PBEsol on r2SCAN+rVV10 geometries gives perovskite-type CaZrO₃ ((001) film at -3% biaxial strain, space group P21/m, pseudocubic axes a ≤ b) (remark: this method missed its lab check) a clamped-ion permittivity ε∞,a of 4.73, an electronic dielectric constant ε∞ along b of 4.62 and a high-frequency dielectric constant along c of 4.76.
LAK on r2SCAN geometries gives an In atom (bonded to 6 O; 2.87 Å from the defect) at interstitial H (charge +1; as a hydroxyl; nearest metals Ga at 2.5 Å, Zn at 2.7 Å, In at 2.9 Å, Ga at 3.0 Å and In at 3.0 Å) in amorphous InGaZnO4 of low density (5.24 g/cm³) (remark: such values missed their lab check, which had only other elements; a learned potential made the glass) a C_Q (e²qQ/h) of ¹¹⁵In of -205 MHz.
HISS predicts that a lattice vacancy in diamond cubic Si (Fd3̄m, no. 227) (net spin 1 μB at charge +1 and 0 μB at charge 0) (remark: the spin is unsure; may be wrong, to judge by measurements) has a configuration-coordinate difference ΔQ between the q = +1 and q = 0 equilibrium geometries of 6.06 amu^½ Å and a maximum atomic displacement between charge states +1 and 0 of 0.48 Å.
r²SCAN predicts that a single Mo impurity atom in glassy SiOₓ with x = 1.5 (mean over cells' lowest sites) (remark: not checked against measurements; the glass is a bond-switching model) has a charge-state transition level (1+/0) referenced to the VBM of 0.49 eV.
PBEsol on HSE06 geometries predicts that a Si vacancy (charge 0; 4.8 Å into the Si0.75Ge0.25 from the interface; nearest its centre are Si at 2.0 Å, Si at 2.0 Å and Ge at 2.0 Å) in a stack of SiO₂ on the (001) surface of Si₀.₇₅Ge₀.₂₅ constrained in plane to the silicon lattice (remark: atoms' shifts narrowly missed their lab check; one small model of the interface; the alloy is an ordered stand-in) has a change in Si 2p binding energy on introducing the defect (initial-state model, single atom, lower in value of 2 kinds of site 2.0 Å from the defect centre) of 0.41 eV, a defect-induced ΔEB(Si 2p) (initial state, one atom 2.0 Å from the defect center, higher of 2 distinct values there) of 0.60 eV, a defect-induced initial-state Ge 2p core-level shift for one atom 2.0 Å from the defect center of 0.08 eV, a defect-induced initial-state Si 2p core-level shift for one atom 2.1 Å from the defect center of 0.49 eV, a defect-induced initial-state Si 2p core-level shift for one atom 3.3 Å from the defect center of 0.29 eV and an initial-state contribution to the defect-induced Si 2p binding-energy shift ΔEB, averaged over 2 atoms at a distance of 3.5 Å from the defect center of 0.24 eV.
scalar-relativistic CCSD(T) predicts that a free pair of neutral phosphorus and vanadium atoms (lowest electronic state found, relative to the separate atoms) (remark: not checked against measurements) has a potential energy of interaction with the atoms 0.45 Å apart of 1001.6 eV, a potential energy of interaction with the atoms 0.5 Å apart of 747.8 eV, a potential energy of interaction with the atoms 0.6 Å apart of 446.3 eV, a potential energy of interaction with the atoms 0.7 Å apart of 284.4 eV, a potential energy of interaction with the atoms 0.8 Å apart of 178.7 eV and a potential energy of interaction with the atoms 0.9 Å apart of 108.6 eV.
PBEsol on rescaled r2SCAN geometries predicts that orthorhombic RhSi (Pnma, no. 62) (remark: not checked against measurements) has a bulk Sharvin conductance per unit area in the [010] direction at 300 K of 0.382 ×10¹⁵ S/m².
r2SCAN + a Boltzmann size-effect model predicts that Cu2ScAl (Fm-3m) ((111) top surface, current along [10-1], single crystal with fully diffuse surfaces) (remark: not checked against measurements; its bulk resistivity comes from a calculation that missed its lab check) has a line resistivity at 295 K (5 nm CD, aspect ratio 1) of 42.9 μΩ-cm, a line resistivity at 295 K (10 nm CD, aspect ratio 1) of 27.7 μΩ-cm and a line resistivity at 295 K (20 nm CD, aspect ratio 1) of 20.1 μΩ-cm.